PBEsol on rescaled r2SCAN geometries gives an additional B atom in a-Ti₃₇Al₂₇C₃₆ (in one cell, at the highest saddle of the easiest endless path, with nearby atoms Al 2.06, Al 2.10, Ti 2.20, Al 2.31 Å away, without zero-point energy) (remark: not checked against measurements; a most stable site has a host atom moved to another place, and a lower one may have been missed; for H in metallic glasses such barriers are mostly above the measured ones; a learned potential made the glass) an activation energy for diffusion Qd of 2.53 eV. DFT (r2SCAN) gives an extra B atom in amorphous Ta4N5 (in one cell, at the highest saddle of the easiest endless path, with nearby atoms N 1.44, N 1.55, Ta 2.41, Ta 2.47, Ta 2.71 Å away, without zero-point energy) (remark: not checked against measurements; a most stable site has a host atom moved to another place, and a lower one may have been missed; for H in metallic glasses such barriers are mostly above the measured ones; a learned potential made the glass) an activation energy for diffusion Qd of 2.50 eV. PBEsol on rescaled r2SCAN geometries gives an additional F atom in a-Ru₈₀P₂₀ (one supercell, rate-limiting saddle of the lowest-barrier percolating path, Ru at 2.00 and 2.12 Å and P at 2.16 Å nearby, without ZPE) (remark: not checked against measurements; a most stable site has a host atom moved to another place, and a lower one may have been missed; for H in metallic glasses such barriers are mostly above the measured ones; a learned potential made the glass) an activation energy for diffusion Qd of 1.95 eV.